formula & symmetry & system & method & remark & result \\
\hline
fluorinated monoclinic HfO$_2$($\bar{1}$11) at a coverage of 18.3 F nm⁻² & - & one impact of a neutral 35 eV Ar atom, incident along the normal, aimed at a point 0.1 Å from the highest Hf atom, on a line that passes 0.54 Å from F 1.8 Å above the top and 0.10 Å from Hf at the top, slab at 0 K & r²SCAN molecular dynamics & not checked against measurements; one trajectory, not a mean & number of the slab's bonds left broken (between the atoms that remain, after relaxing) 5; number of new bonds in the slab (between the atoms that remain, after relaxing) 6 \\
polar orthorhombic Hf$_{0.5}$Zr$_{0.5}$O$_2$ (space group Pca2₁) & - & (111) film, -2% biaxial strain, Hf$_{16}$Zr$_{16}$O$_{64}$ SQS cell, homogeneous polarization switching via Pbcm with O crossing the cation planes & r²SCAN+rVV10 & not checked against measurements & switching barrier 132.1 meV per formula unit; spontaneous polarization (half the charge switched along c) 65.3 μC/cm²; spontaneous polarization (normal to the film) 39.0 μC/cm² \\
amorphous SiO2 with 1.4 free OH per nm² & - & one impact of a neutral 15 eV Ar atom, incident along the normal, aimed at a point 0.1 Å from the middle of the widest gap between the top atoms, on a line that passes 0.78 Å from O 3.4 Å below the top and 1.48 Å from Si 3.7 Å below the top, slab at 0 K, depths below the host's highest atom, negative above it & r²SCAN molecular dynamics & the total energy wasn't well conserved; one trajectory, not a mean; a learned potential made the glass & kinetic energy of the slab (at 1.3 fs) 0.00 eV; kinetic energy of the slab (at 8.8 fs) 0.00 eV; kinetic energy of the slab (at 16.3 fs) 0.01 eV; kinetic energy of the slab (at 23.8 fs) 0.08 eV; kinetic energy of the slab (at 32.8 fs) 1.90 eV; kinetic energy of the slab (at 46.3 fs) 4.40 eV \\
the reactant complex of the gas-phase oxidative addition Ni(PF3)3 + HI → NiHI(PF3)3 & - & singlet & ωB97X-D3(BJ) (ωB97X-V for some structures) & - & entropy at 298 K and 1 bar relative to the separated reactants -128.9 J/(mol K) \\
amorphous In-Zn-O with In:Zn = 1:5 & - & O atom (neighbours Zn at 1.93 Å (which has 4 O), Zn at 1.97 Å (4 O), In at 2.08 Å (5 O)), sample 1, generated by quenching, no defect introduced & HSE06 ΔSCF on r²SCAN geometries & not checked against measurements; a learned potential made the glass & core-level O 1s binding-energy shift (relative to its element's mean in the defect-free film) -0.31 eV \\
F-covered Al(110) at a coverage of 4.4 F atoms/nm², starting from the clean surface & - & removal of one surface atom as AlF2(g), 0.90 nm^2 surface supercell & r²SCAN+rVV10 & not checked against measurements; a rebuilt layer, which a real surface needn't reach; an upper bound & removal energy (at the easiest site found, with any ligands taken from the surface) 3.72 eV \\
the reaction cyclo[CH(SiCl3)CHCHCHCH]* → (Cp)* + SiCl3* on Si-terminated TaSi2(10-12) & - & - & rev-vdW-DF2 & - & Si-C distance in the transition state (breaking bond) 2.02 Å; magnitude of the transition state's imaginary frequency (rigid slab) 92 cm-1; net Bader charge on the adsorbate in the transition state -0.58 e; zero-point correction to the forward barrier -0.05 eV \\
clean (110)-oriented RuAl surface & - & N atom (in C8H24N4Ta; bonded to 2 C and Ta, and to Ru of the surface; one of 2 alike) of reacted Ta(NMe2)5 (split into C8H24N4Ta (on Al and Ru), C2H5N (on Al and Ru) and H (on Ru)), adsorbed at a surface density of 1.00 × 10¹⁴ per cm² & RPBE ΔSCF on r²SCAN+rVV10 geometries & its lab check passed, but had no case like this; other products may be lower & core-level N 1s binding energy (from the Fermi level, calibrated to one measured line) 398.54 eV \\
alpha-Al$_2$O$_3$ & - & P replacing O, charge state -1, free-carrier scattering neglected, defect concentration 1 × 10²⁰ cm⁻³, directionally averaged & HSE06 (partly with r²SCAN force constants) + T-matrix and Boltzmann transport & the same calculation in r2SCAN missed its lab check on dopants that give free carriers; the defect's scattering is probably a little low & lattice thermal conductivity at 300 K (free paths limited by boundaries to 20 nm) 10.0 W/(m K); lattice thermal conductivity at 300 K (free paths limited by boundaries to 100 nm) 15.5 W/(m K); lattice thermal conductivity at 300 K (free paths limited by boundaries to 1000 nm) 22.8 W/(m K) \\
Al$_3$Li & No. 221 & stoichiometric compound & r²SCAN + transition-state theory with r²SCAN vibrations & this method missed its lab check on diffusion in compounds; a lower path may exist & Arrhenius activation energy at 300 °C of the net-transport (not tracer) diffusivity of Al 1.68 eV; log10 of the net-transport (not tracer) diffusivity of Al in cm²/s at 100 °C -23.9; log10 of the net-transport (not tracer) diffusivity of Al in cm²/s at 300 °C -16.1; log10 of the net-transport (not tracer) diffusivity of Al in cm²/s at 400 °C -13.8; prefactor of the net-transport (not tracer) diffusivity of Al 0.06 cm²/s; activation volume of the net-transport (not tracer) diffusivity of Al 0.95 atomic volumes \\
non-crystalline In–Ga–Zn oxide with [In]:[Ga]:[Zn] = 4:1:1 & - & In atom (bonded to 5 O; 3.37 Å from the defect) at an O vacancy holding one H (charge -1; as H on metal; the missing O was bonded to 3 In and 1 Ga; nearest metals In at 1.6 Å, In at 1.7 Å, In at 2.5 Å, In at 3.3 Å and In at 3.4 Å) & r2SCAN & such values missed their lab check, which had only other elements; a learned potential made the glass; it may ionize in a larger cell; metals trap two of the electrons, and in HSE06 such forms are almost never as stable as charge +1 & quadrupole coupling C_Q of ¹¹⁵In 177 MHz; field-gradient asymmetry η 0.65 \\
Ge & - & C at a substitutional site neighboring an interstitial H atom, total magnetic moment 1 μB for q = 0 and 0 μB for q = -1, metastable configuration at q = 0 & HISS & it has rearranged away from the named sites & mass-weighted displacement ΔQ between the charge states (0/-1) 3.85 amu^½ Å; largest displacement of an atom between the charge states (0/-1) 0.36 Å \\
anatase TiO$_2$ (100) (bulk I41/amd, free-standing slab, 4 cation layers) & - & clean surface & r²SCAN+rVV10 & not checked against measurements & effective coordination number in cation layer 1 (counted from the surface, mean of both faces) 4.6; effective coordination number in cation layer 2 (counted from the surface, mean of both faces) 5.6 \\
InGaZnO$_4$ (amorphous) & - & Zn atom (bonded to 4 O; 2.97 Å from the defect) at an O vacancy (charge +2; the missing O was bonded to 1 Ga and 2 Zn; nearest metals Zn at 2.3 Å, Zn at 3.0 Å, Ga at 3.4 Å, Zn at 3.5 Å and Ga at 3.6 Å) & LAK on r²SCAN geometries & such values missed their lab check; a learned potential made the glass; includes a lasting rearrangement of the glass & quadrupole coupling C_Q of ⁶⁷Zn 33.6 MHz \\
diffusion of the Si self-interstitial along the coincidence interface of tetragonal MoSi2(110) with Si-terminated 3C-SiC(111) & - & matched at 4:9 surface cells, rotated by 0.1°, SiC strained by -2% and -2.3% & RPBE & the same calculation in r2SCAN missed its lab check; an idealized interface & migration barrier (along [-111]) 0.82 eV; migration barrier (in the plane, perpendicular to [-111]) 0.82 eV; migration barrier in the easiest direction minus the bulk's 0.44 eV; migration barrier in the easiest direction minus the bulk's, plus the segregation energy -2.58 eV \\
gaseous SeH(NHMe) & - & name: hydrido(methylamido)selenium & binary-encounter-Bethe (BEB) theory on Hartree-Fock orbitals with an ωB97M-V threshold & not checked against measurements & peak total electron-impact ionization cross section 9.58 Å²; electron energy at the peak of the ionization cross section 68 eV \\
a-Ta$_2$O$_5$ slab with 4.7 surface OH per nm² & - & reaction O-H* + Ru(EtCp)2 → O-Ru(EtCp)* + EtCpH (Ru(EtCp)2 = bis(ethylcyclopentadienyl)ruthenium) at a full inhibitor layer of (dimethylamino)trimethylsilane (bound by SiMe3(NMe2) + H* → SiC3H9* + C2H7N; 3.9 per nm²), less one molecule per cell,, supercell area 1.27 nm², p$_{gas}$ = 10 Pa & transition-state theory on rev-vdW-DF2//r²SCAN+rVV10 & not checked against measurements; crowded by its periodic images; one patch of a glass that a learned potential made; the slab has a lower form; with estimated vibrations & log10 of the net rate per site in s⁻¹, ignoring competing reactions (150 °C) -26.0; log10 of the net rate per site in s⁻¹, ignoring competing reactions (250 °C) -21.5; log10 of the net rate per site in s⁻¹, ignoring competing reactions (350 °C) -18.4 \\
Al$_3$Nb & No. 139 & anti-site disordering, D0₂₂ structure, long-range order parameter S = 0.50, with 1 for perfect order and 0 for a random alloy & LDA on PBEsol geometries & a cell changed shape, which a film might not allow & density of states at the Fermi level 0.46 states/(eV atom); energy above the perfect crystal 0.246 eV/atom \\
amorphous SiO$_2$ with one added In atom & - & charge 0 e, most stable site in each amorphous cell, cell-averaged & DD-PBE0 on r²SCAN geometries & not checked against measurements; a learned potential made the glass & solution energy (against a free In atom) 0.03 eV \\
zinc-blende GaAs & F-43m & Cr on Ga's site & HSE06 & a charge may not be stable; this method missed its lab check & highest stable charge 1 e \\
Cl-covered Pd(110) at a coverage of 4.7 Cl atoms/nm², starting from the clean surface & - & reaction Cl(g) → Cl(surface), 0.86 nm^2 surface supercell & r²SCAN+rVV10 & this method missed its lab check; its electronic state is in doubt; r2SCAN+rVV10's magnetism here may be an artefact & mean reaction energy (from zero up to this coverage) -3.45 eV \\
the gas-phase protolysis SiCl(CH3)3 + HCOOH → Si(CH3)3(OCHO) + HCl & - & - & ωB97M-V//ωB97X-D3(BJ) & this method missed its lab check on activation energies & activation enthalpy at 298 K (from separated reactants, singlet path) 93.3 kJ/mol \\
dissociative electron attachment to gas-phase TaCl$_4$Br yielding Cl⁻ and TaCl$_3$Br & - & - & ωB97M-V//ωB97X-D3(BJ) & not checked against measurements & thermochemical threshold energy at 0 K -0.09 eV \\
CCHCHCHO on the (110) surface of tungsten & - & - & RPBE//rev-vdW-DF2 & the same calculation in rev-vdW-DF2 missed its lab check & formation energy (against CH4(g), H2O(g) and H2(g)) 4.02 eV \\